TiPd₅Si (P4/mmm, tetragonal), neutral antisite titanium on the silicon sublattice, pure-element reservoirs, 28-atom supercell
functional: r²SCAN
formation enthalpy: 1.42 eV

OII-hafnium(IV) oxide, lutetium dopant on a hafnium site, substitution level 1/8
functional: HSE
remark: doubtful: it includes the strain energy of another functional's geometry
ΔE_sub: 3.47 eV

Sr₃AsBi (Pmmn, orthorhombic), (100)-oriented surface, 7.2 Å thick film
functional: DFT-LDA
remark: doubtful
work function φ: 3.87 eV

LaRh₂B₂N (I4/mmm, tetragonal), neutral rhodium vacancy, 30-atom host supercell
functional: HSE
density of states within about 0.4 eV of the Fermi energy: 0.188 states/eV per atom

Pb₃Sn₂S₄Se (I4mm, tetragonal), (110)-oriented surface, 11.7 Å thick film
functional: BEEF-vdW
EA: 3.33 eV

MgTiIrAl (F-43m), (110) surface, 13.1 Å film
functional: r²SCAN
specific surface energy: 1.92 J m-2

YRh₂Zn₄ (P4₂/mnm, tetragonal), (100)-oriented surface, 3.7 Å thick film
functional: r²SCAN+SOC
remark: doubtful: it includes the strain energy of another functional's geometry
specific surface energy: 1.49 J m-2

Mg₂ZnSi (Amm2, orthorhombic), (010)-oriented surface, 11.7 Å thick film
functional: WC
density of states within about 0.2 eV of the Fermi energy: 0.337 states/eV per atom

half-Heusler TiIrAs
functional: HSE
theoretical largest gap near EF: 1.548 eV
theoretical energy of the lowest unoccupied state relative to the highest occupied state: 1.548 eV

ordered Ba₁.₅Sr₀.₅SnO₄ (Cm, monoclinic)
functional: GGA-PBEsol
remark: doubtful
orientationally averaged effective hole mass (harmonic average): 2.100 m_0

BiSb7S12 (Pm)
functional: MS1
remark: doubtful: it includes the strain energy of another functional's geometry
energy relative to the composition-weighted average of Sb₂S₃ and Bi₂S₃ in their Pnma forms: 2.208 meV atom⁻¹

Cs₃CdBr₅ (I4/mcm, tetragonal), aluminum dopant on a cadmium site, substitution level 1/4
functional: HSE
theoretical largest gap near EF: 3.341 eV
theoretical energy of the lowest unoccupied state relative to the highest occupied state: 0.745 eV
net spin magnetic moment per cell: 1 μB
largest atomic spin magnetic moment: 0.368 μB

ZrSn₂S₆ (P3̄1m, trigonal), iodine dopant on a sulfur site, substitution level 1/18
functional: DFT-LDA
theoretical largest gap near EF: 0.488 eV
theoretical energy of the lowest unoccupied state relative to the highest occupied state: 0.000 eV

CdCuSi₂P₄ (I4̄, tetragonal)
functional: r²SCAN
calculated density: 3.800 g/cm^3
average nearest-neighbor distance: 2.297 Å
lattice constant a: 5.488 Å
lattice parameter c: 10.33 Å
average nearest-neighbor distance around Cu (CN = 4): 2.296 Å
average nearest-neighbor distance around Cd (CN = 4): 2.524 Å

Cr₂B (dichromium boride) (I4/mcm, tetragonal), carbon dopant on a boron site, substitution level 1/8
functional: GGA-PBEsol
ΔE_sub: 1.01 eV

Tl₂TeCl₄IBr (I4, tetragonal)
functional: GLLB-SC
remark: doubtful
average electron effective mass: 1.09 m_0

RbBeF₃ (P2₁2₁2₁, orthorhombic)
functional: GGA-PBEsol
Hill-averaged shear modulus GH: 10.99 GPa
polycrystalline Young's modulus (Hill): 27.96 GPa
νH: 0.272
polycrystalline P-wave velocity: 3.383 km s⁻¹
polycrystalline shear wave velocity: 1.893 km s⁻¹

Sr2CaP2O8 (R-3m)
functional: r²SCAN
average electron effective mass: 0.53 m_0

In₂GaP₂Sb (Imm2, orthorhombic), (010)-oriented surface, 12.5 Å thick film
functional: HSE
EA: 3.59 eV

ordered Zr₀.₅Ti₀.₅SeTe (P2/m, monoclinic)
functional: rVV10
remark: without LO-TO splitting
maximum zone-center phonon frequency (no LO-TO splitting): 243 cm-1

Sr2CuSi2O7 (P-421m), N substituting for O (site 1 of 3), 7.14% N
functional: r²SCAN+D3(BJ)
net spin magnetic moment per cell: 3 μB
largest atomic spin magnetic moment: 0.718 μB

MgCdZnTe₃ (Cm, monoclinic), (010)-oriented surface, 4.5 Å thick film
functional: mBEEF
remark: doubtful: it includes the strain energy of another functional's geometry
specific surface energy: 0.22 J m-2

LaYS₂ (R3̄m, rhombohedral)
functional: rev-vdW-DF2
remark: doubtful: it includes the strain energy of another functional's geometry
formation enthalpy: -2.28 eV/atom

ordered Mg₀.₇₅Zn₀.₂₅SiN₂ (C2, monoclinic)
functional: GGA-PBEsol
remark: doubtful: it relaxed to a cell whose proportions differ from the given one's by over 8%
orientationally averaged effective hole mass (harmonic average): 1.716 m_0
energy relative to the composition-weighted average of ZnSiN₂ and MgSiN₂ in their I4̄2d forms: -0.937 meV atom⁻¹